compound; case; theory; remark; log10 γ (reaction probability per gas-phase collision with the surface, no blocking by the layer, 300 °C)
the reaction CH3CH(CH3)OH* → CH3C(CH3)OH* + H* on Ru(0001) precovered with 1.3 dmpd per nm²; 1.59 nm² cell, dmpd: 2,4-dimethylpentadienyl; harmonic transition-state theory on optB88-vdW//rev-vdW-DF2; "the same calculation in rev-vdW-DF2 missed its lab check on clean surfaces' barriers; any barrier to entering the layer is left out; may be too fast, as any rise to the separated fragments isn't counted"; -4.1